[optB86b-vdW on r2SCAN geometries] Ta2N (space group P-31m), dissolved Mg, rich limits set by the pure elements or spontaneous vacancies, ignoring other compounds (remark: the same calculation in r2SCAN missed its lab check): equilibrium activation energy of diffusion by Ta vacancies, from its most stable site (Ta-rich) = 6.35 eV, equilibrium activation energy of diffusion by Ta vacancies, from its most stable site (N-rich) = 4.80 eV